| Crystal | Space group | System | Theory | Remark | Result |
|---|---|---|---|---|---|
| ordered Cd0.75Hg0.25S0.25Se0.25Te0.5 | Amm2 | - | Stillinger-Weber (force field) | - | volume 29.9 Å³/atom |
| CaZr2SO8 | Cmmm | - | HSE06+BSE | - | ground-state direct-exciton binding energy 0.647 eV; refractive index at 589 nm including excitonic effects 2.093 |
| Sn3Si2Ge | Imm2 | -1% biaxial strain in the (001) plane | DFT (LDA) | - | lowest Γ-point phonon frequency excluding acoustic modes (imaginary reported as negative) 62.89 1/cm |
| Au3Ag | Pmm2 | - | DFT-PBEsol | - | ρ(300 K) 3.3 uOhm cm |
| Ag2SiSe2Te | Cmc21 | - | HISS+SOC | - | computed band gap 1.94 eV |
| ordered Cd0.25Hg0.25Zn0.5S | Cm | at 4 GPa | DFT-PBEsol | without LO-TO splitting | ω_max(Γ) 342 1/cm |
| CuF3 | C2/m | -2.4% biaxial strain in the (001) plane | revM06 | - | maximum site-projected spin moment 1.254 μB |
| Zr3AuGa5 | P-62m | - | DFT-PBEsol | - | density of states N(E) averaged over approximately EF ± 0.2 eV 0.809 states/eV per atom; elastic stiffness constant C11 47.79 GPa; elastic stiffness constant C12 202.3 GPa; elastic stiffness constant C13 107.1 GPa; elastic stiffness constant C33 179.1 GPa; elastic stiffness constant C44 55.69 GPa |